Calculated properties

Cd3Hg3Be5ZnS12 [P31m], -4.5% biaxial strain in the (0001) plane, other dimensions held
functional: r²SCAN
average nearest-neighbor distance: 2.217 Å
min. Hg–1NN distance: 2.418 Å
longest Hg–neighbour distance in the first coordination sphere: 2.512 Å

δ′-NbN
functional: revPBE
remark: doubtful: it includes the strain energy of another functional's geometry
formation energy: -1.00 eV per atom
expt.: NbN (phase not stated): formation enthalpy -59 kcal/mol (298 K)